First-principles data

## Ti₂CaSrO₆ (I4̄2m, no. 121)
PBE+U results
remark: doubtful: it includes the strain energy of another functional's geometry
excess enthalpy over a mechanical mixture of I4/mcm CaTiO₃ and I4/mcm SrTiO₃: 6.550 meV/atom